Computed values

We ran DFT-PBEsol on V2Re7 (P-3m1) (-0.8% biaxial strain in the (0001) plane) and found that its volume is 14.1 Å³/atom. When SrCu2O2 (strontium copper oxide) (I41/amd) is calculated with hybrid DFT (HSE06), the volume is 14.9 Å³/atom. We ran Stillinger-Weber (force field) on Hg2ZnSSe2 (Cmc21) and found that its volume is 25.2 Å³/atom. When SbSeCl (P63mc) is calculated with r²SCAN+D3(BJ), the volume is 28.0 Å³/atom.